Calculated properties

crystal & functional & interfacial energy per unit area (γ$_{int}$) [J/m^2] \\
\hline
MgEr on SiGe(110) & DFT (r2SCAN) & -1.07 \\